First-principles data

| Formula | Symmetry | Functional | V/N [Å³ per atom] |
|---|---|---|---|
| hexagonal KSnBi | P6_3mc, No. 186 | r2SCAN+rVV10 | 37.8 |